{"compound": "the gas-phase reaction CH3CH2OH + Si(OH)3(Si(OH)3) → SiH(OH)3 + Si(OH)3(OCH2CH3)", "system": "second reactant: a molecular model of an oxygen vacancy, which is an Si-Si bond; surface modeled: silica", "method": "ωB97X-D3(BJ)", "new H–Si bond length in the first product [angstrom]": 1.48, "Mayer bond order (MBO) of the newly formed H–Si bond in the first product": 0.96, "r(Si–O) for the bond formed in the second product [angstrom]": 1.63, "Mayer bond order (MBO) of the newly formed Si–O bond in the second product": 1.21, "q(Si) (Hirshfeld, second product) [e]": 0.56}
{"compound": "Ag", "space_group": "Fm-3m", "system": "magnesium on the silver sublattice at the γus configuration for (111) slip by 1/6[11-2]", "method": "RPBE on r2SCAN geometries", "remark": "not checked against measurements", "ΔE_seg (site adjacent to the fault plane, nearest position, negative = segregation favored) [eV]": -0.001}
{"compound": "neutral Br atom interacting with a neutral I atom in vacuum", "system": "lowest electronic state found, relative to the separate atoms", "method": "scalar-relativistic LDA", "remark": "not checked against measurements", "interaction potential at an internuclear distance of 0.7 Å [eV]": 919.6, "interaction potential at an internuclear distance of 0.8 Å [eV]": 558.0, "interaction potential at an internuclear distance of 0.9 Å [eV]": 347.1, "interaction potential at an internuclear distance of 1 Å [eV]": 224.2, "interaction potential at an internuclear distance of 1.1 Å [eV]": 149.1, "interaction potential at an internuclear distance of 1.2 Å [eV]": 100.4}
{"compound": "a-InGaZnO (In:Ga:Zn = 1:3:2)", "system": "O atom (bonded to 1 In and 2 Ga at 1.84 to 2.11 Å), defect-free, quenched sample 1", "method": "r²SCAN", "remark": "such values missed their lab check; a learned potential made the glass", "electric quadrupole coupling constant C_Q of the O-17 nucleus [MHz]": 5.12, "electric field gradient asymmetry parameter": 0.41}
{"compound": "electron-impact cracking of SiCl(OH)3 gas to Si(OH)3⁺ + Cl + 2e⁻", "method": "ωB97M-V//ωB97X-D3(BJ)", "remark": "not checked against measurements", "thermochemical reaction threshold ΔE(0 K) [eV]": 11.75}
{"compound": "wurtzite AlN with Ca on 8.33% of the cation sites and Hf on 8.33% of the cation sites", "system": "(0001) film at -2% biaxial strain, one quasi-random Al40Ca4Hf4N48 cell, single domain", "method": "r²SCAN", "remark": "not checked against measurements", "elastic constant C11 [GPa]": 355, "elastic constant C12 [GPa]": 158, "elastic constant C13 [GPa]": 120, "elastic constant C33 [GPa]": 338, "elastic constant C44 [GPa]": 91}
{"compound": "fourth transition state in the aqueous cleavage of the Si-Sn bond of SiF3-SnH3 (a cluster model of SiGeSn) by OH⁻", "system": "3 further explicit waters, etchant at 1 mol/L, associative path; at this point: H transfer", "method": "B3LYP-D4/C-PCM", "interatomic distance r(Si-Sn) for the bond to the departing group [angstrom]": 4.713, "imaginary frequency magnitude [1/cm]": 398}
{"compound": "monoclinic HfO2", "space_group": "P21/c", "system": "H_{i}-N_{i} pair, charge +1, spin 1/2, about C1 symmetry, nucleus: O with 4 Hf at 2.15 to 2.27 Å, 2.58 Å from the atom with the most spin", "method": "DD-PBE0 on HSE06 geometries", "remark": "this charge is never the stable one", "isotropic hyperfine parameter a for ¹⁷O [MHz]": -16.1, "oxygen-17 anisotropic hyperfine constant b, defined by A∥ = a + 2b [MHz]": -6.53, "oxygen-17 quadrupole coupling constant (QCC) [MHz]": -0.73, "spin density integrated over the atom's Voronoi cell [electrons]": 0.037}